* c-BN, nearest-neighbor Mg_B–Hᵢ pair, charge +1, spin 1/2, about Cs symmetry, nucleus: N with 4 B at 1.55 to 1.57 Å, 2.36 Å from the atom with the most spin: r2SCAN on HSE06 geometries (remark: probably depends on the cell's size) quadrupolar coupling constant CQ for nitrogen-14 0.39 MHz, spin-up minus spin-down electron count in the atom's Voronoi cell 0.047 electrons
* Si vacancy with added H near the interface of pseudomorphic Si0.5Ge0.5 on Si(001), 3.4 angstroms inside the silicon from interface 1: r2SCAN (remark: one site in one model; not checked against measurements) binding energy (positive if bound) relative to interstitial H 6.8 Å into the Si (Fermi level at the VBM of Si0.5Ge0.5) 2.32 eV, binding energy (positive if bound) relative to interstitial H 6.8 Å into the Si (Fermi level at mid-gap of Si0.5Ge0.5) 2.12 eV, binding energy (positive if bound) relative to interstitial H 6.8 Å into the Si (Fermi level at the CBM of Si0.5Ge0.5) 1.71 eV
* substrate-free ZrO₂ film 6 cation layers thick, cut parallel to the (001) plane of the tetragonal P42/nmc crystal, indexed with a = 3.6 Å, b = 3.6 Å, c = 5.2 Å, 1 × (O → NH) per 26 Å² on each surface: r2SCAN+rVV10 (remark: not checked against measurements; the bare film is only metastable) energy per O-to-NH exchange on the clean film by reaction with NH₃ and loss of H₂O (products minus reactants) 1.080 eV
* amorphous InZnO_x (In/Zn = 5/1), O atom (neighbours Zn at 1.97 Å (which has 4 O), In at 2.12 Å (6 O), In at 2.21 Å (6 O), In at 2.29 Å (3 O); 3.16 Å from the defect) at an O vacancy (charge 0; the missing O was bonded to 3 In; nearest metals In at 1.6 Å, In at 1.9 Å, In at 2.1 Å, In at 3.6 Å and In at 3.6 Å), convolved with a 1 eV broadening function, energies calibrated on the observed peak of ZnO: r2SCAN with half a core hole (remark: such values missed their lab check; a learned potential made the glass) O K-edge onset energy (σ = 0.25 Mb) 531.61 eV, center of mass of the O K-edge XAS spectrum between 528 and 548 eV 538.03 eV, energy of the absorption maximum in the single-peaked O K-edge spectrum 535.3 eV
* V at the (11-21)[1-100] symmetric tilt grain boundary in hcp Ru, one solute atom per 0.84 nm²: r2SCAN (remark: this method missed its lab check) energy change on moving the solute from a substitutional site in bulk Ru to the most stable segregation site -0.33 eV
* GaN, nearest-neighbor Be_Ga–Ca_Ga pair, charge -1, spin 1/2, about C1 symmetry, nucleus: N with 1 Be at 1.79 Å and 3 Ga at 1.94 to 1.95 Å, 2.65 Å from the atom with the most spin: DD-PBE0 on HSE06 geometries isotropic hyperfine parameter A_iso of ¹⁴N 15.1 MHz, dipolar hyperfine coupling T of ¹⁴N (A∥ = A_iso + 2T) 5.23 MHz, quadrupolar coupling constant CQ for nitrogen-14 -0.77 MHz, spin-up minus spin-down electron count in the atom's Voronoi cell 0.099 electrons
* Al₃Ni [Pnma, No. 62], randomly placed Al vacancies, mean over directions with stationary atoms, defect-to-lattice-site ratio 6.2:100, or 8% of the aluminum positions: r2SCAN + Kubo-Greenwood on PBEsol geometries (remark: the lattice partly rebuilt itself on relaxing; a cell changed shape, which a film might not allow; not fully relaxed) residual (zero-temperature) resistivity 42.3 uOhm cm, concentration-normalised residual resistivity of the defects 6.8 μΩ cm per % of sites
* diamond(100)-(2×1), with one H on each dimer atom, after adsorbing 7.9 O per nm², surface area of 1.01 nm² per cell: r2SCAN+rVV10 (remark: this method missed its lab check on level shifts) ΔV_vac relative to the unmodified surface, referenced to the bulk-like potential in the slab interior 0.97 eV
* ZrSi₂ [Cmcm, No. 63], vacancy-mediated migration of gallium, Si-site substitution with a V_Si partner, c < a < b setting: PBEsol on r2SCAN geometries (remark: not checked against measurements; activation energies built on it missed their lab check) Em in the (010) plane 1.16 eV, upper-bound activation energy for migration in three dimensions 1.82 eV, E_saddle,max (solute hops) − E_min (solute–vacancy pair) 0.87 eV
* isolated Co adatom at a close-packed step edge of Ir(100): transition-state theory on PBEsol with r2SCAN+rVV10's prefactor (remark: the same calculation in r2SCAN+rVV10 missed its lab check on barriers) step-edge diffusion hop rate per path along the lower side of the step at 25 °C 0.0023 s⁻¹, step-edge diffusion hop rate per path along the lower side of the step at 100 °C 3.0 s⁻¹, step-edge diffusion hop rate per path along the lower side of the step at 250 °C 11000 s⁻¹, step-edge diffusion hop rate per path along the lower side of the step at 400 °C 980000 s⁻¹
* reaction Al(CH3CH(CH2)CH3)3* → Al(CH3CH(CH2)CH3)2* + CH3CH(CH2)CH3* on Al/Sc-terminated Al3Sc(111) precovered with 2.5 CH3CH(CH2)CH3 per nm², in-plane cell area 2.03 nm²: RPBE//rev-vdW-DF2 coverage-induced shift of the transition-state energy from its clean-surface value, both relative to the gas phase 1.88 eV
* adsorbate-free Mo(110), band of the symmetric C-H stretch of CH3 bonded to N (one mode per cell) at the reacting site after the step SiMe3(NMe2) → SiMe3* + NMe2*, in-plane cell area of 1.1 nm²: rev-vdW-DF2 (remark: such values missed their lab check in r2SCAN+rVV10; the product may have lower forms) harmonic wavenumber 2799 cm⁻¹
* [In(C₆H₅N₃)₂(H₂O)₄]³⁺ complex in water, octahedral, singlet, ligand bound by 2 ring N, protonated at ring N ×2; ligand, in any protonation state: benzotriazole: ωB97M-V/SMD//B3LYP-D4 with no outer waters E_HOMO -9.513 eV, ε_LUMO (orbital may be diffuse) -0.085 eV, gas-to-solution transfer energy (continuum solvent model) -1567.9 kJ/mol, magnitude of the dipole moment with the center of mass as origin 11.82 D
* NiSi₂ [Fm3̄m, No. 225], Ga_Ni, chemical-potential range limited by precipitation of the pure elements or by vacancies forming spontaneously, without other compounds as competing phases: optB86b-vdW on r2SCAN geometries (remark: not checked against measurements) Ga impurity formation energy in the Ni-rich limit, referenced to bulk Ga 3.24 eV, Ga impurity formation energy in the Si-rich limit, referenced to bulk Ga 2.26 eV
* hydrogen-terminated Ge(111) surface, reaction Ga(CH3)3(g) + H* → Ga(CH3)2* + CH4(g) (exchange with a surface group; the two bonds swap partners) at a surface Ge atom, A = 1.25 nm² per surface cell: r2SCAN+rVV10 d(Ga-Ge) of the new bond, product 2.44 Å
* amorphous GaZnO_x (Ga/Zn = 2/1), 18 O atoms (those within 4 Å of the defect) at an O vacancy with one H 2.5 Å away (charge -1; as H on metal; the missing O was bonded to 2 Ga and 2 Zn; the metals nearest to the vacant site are Zn at 1.6 Å, Ga at 2.1 Å, Ga at 2.2 Å, Zn at 2.4 Å and Ga at 3.6 Å): r2SCAN (remark: not checked against measurements; a learned potential made the glass; metals trap two of the electrons; without the cell's charged background, about 0.2 eV higher per unit of positive charge) average O 1s XPS binding-energy shift (initial-state approximation, referenced to the same atoms without the defect) -0.10 eV
* rock salt AlN with Li on 4.17% of the cation sites and P on 4.17% of the cation sites, stress-free, one quasi-random Al44Li2P2N48 cell: PBEsol (remark: not checked against measurements) a-axis length 4.042 Å
* HfO2 [Pca21], Ta on Hf's site next to Zr on Hf's site, charge 0, spin 1/2, about C1 symmetry, nucleus: Hf with 7 O at 2.04 to 2.26 Å, 3.38 Å from the atom with the most spin: PBEsol on HSE06 geometries (remark: hardly checked against measurements for such a metal; the electron may be partly the host's own; the isotropic part lacks core polarization) ¹⁷⁷Hf Fermi contact hyperfine interaction 13.8 MHz, axial part (A∥ − A_iso)/2 of the ¹⁷⁷Hf hyperfine tensor -0.49 MHz
* Cu [Fm3̄m, No. 225], randomly placed As atoms on Cu sites, 12.0 defects per 100 lattice sites: PBEsol root mean square deviation (RMSD) of atomic positions from the lattice sites 0.10 Å, maximum principal strain relative to the perfect crystal at equal volume, in any cell, ±2 percentage points 0.4 %
* ZnO [P6₃mc, No. 186], hexagonal wurtzite, uniaxial [21̄1̄0] tension superimposed on a constant hydrostatic tensile preload of 2 GPa, other stresses relaxed, stress and strain zeroed after preloading: RPBE (remark: not checked against measurements) ideal tensile strength (first maximum of the true stress) 17.4 GPa, engineering tensile strain at peak stress 23.8 %
* Al on Hf's site in a stack of amorphous HfO2 and amorphous SiO2 between TiN(001) electrodes with 1.7 more O per nm², 9.3 Å from the electrode's outer plane at interface 1 (with the amorphous HfO2) and 2.9 Å from the boundary between the oxides, in the amorphous HfO2, at a site bonded to 7 O, 8.6×10¹³ per cm²: HSE06 (remark: one site in one model; includes a wider rearrangement of the stack; a hybrid's energy for a metal is a doubtful reference; not checked against measurements) defect formation energy with EF at the electrode's Fermi level, referenced to bulk fcc Al and hcp Hf 0.43 eV
* Si₃N₄/Si(001) stack, N atom (bonded to 3 Si at 1.75 to 1.77 Å; 2.2 Å from the defect's centre; 4.4 Å into the amorphous Si3N4 from the interface) at interstitial H (charge -1; 4.6 Å into the amorphous Si3N4 from the interface) in a stack: HSE06 ΔSCF (remark: atoms' shifts narrowly missed their lab check; one small model of the interface) N 1s BE shift vs. the same atom without the defect -0.38 eV
* the reaction AlH2(N(CH3)3)* → AlH(N(CH3)3)* + H* on Pt(111): RPBE//rev-vdW-DF2 (remark: this method puts whole depositions too far uphill; a pose with a barely broken bond is lower) reaction energy with each species adsorbed separately -3.22 eV
* amorphous InZnO_x (In/Zn = 1/1), O atom (bonded to 3 In; 3.60 Å from the defect) at an O vacancy (charge 0; the missing O was bonded to 3 In and 1 Zn; nearest metals Zn at 1.6 Å, In at 2.0 Å, In at 2.0 Å, In at 2.9 Å and In at 3.1 Å): LAK on r2SCAN geometries (remark: such values missed their lab check; a learned potential made the glass) electric quadrupole coupling constant C_Q of the O-17 nucleus 4.12 MHz